Within r2SCAN meta-GGA, a substitutional selenium impurity at the nitrogen site (Se_N) in monoclinic Al7BN8 (#8) (ordered alloy, substitution at a 2a site surrounded by 1 boron and 3 aluminum atoms, on average 1.83 Å away) (remark: this charge state isn't settled) is found to have a r_min(Se–B), charge state q = +1 of 2.08 Å, an off-centre displacement of the Se atom at charge +1 of 0.07 Å, a r_min(Se–B), charge state q = -1 of 2.07 Å and an off-centre displacement of the Se atom at charge -1 of 0.03 Å.